Simulation summary

In the lab, KMnF4 (phase not stated) shows an ordered moment of 3.06 μB (for Mn, 1.6 K, neutron powder diffraction). With PBE, we obtain for KMnF4 (potassium tetrafluoromanganate(III)) in P2_1/c, No. 14 a largest atomic moment of 3.16 μB, a magnetisation of 0.48 T and a lead of parallel spins over the best other order of 0.0 meV per magnetic atom. With r²SCAN+rVV10, we obtain for KNaV2N4 in I-4, No. 82 a shear modulus of 31 GPa and a Young's modulus of 80 GPa. Calculations on TiIrGa in P6_3/mmc, No. 194 with PBE yield a density of 11.44 g/cm³, an energy above competing phases of -42 meV/atom, a cohesive energy of 5.76 eV/atom and a states at Fermi level of 0.57 per eV per atom. Calculations on Heusler Ru2TiSn in Fm-3m with PBE yield a density of 9.82 g/cm³, a cohesive energy of 6.04 eV/atom and a states at Fermi level of 0.04 per eV per atom. Calculations on Cu2AsP3 in P-1, No. 2 with r2SCAN yield an energy of formation of -0.1 eV per atom. Calculations on YCuGe in P6_3/mmc, No. 194 (element: H) with r2SCAN yield a mean binding energy of the H that fills it of 0.10 eV. With r²SCAN+rVV10, we obtain for AuMo2S4Br in Cmm2, No. 35 a volume of 21 Å³ per atom. Calculations on L21 Co2TaSi with r2SCAN yield a volume of 13 Å³ per atom.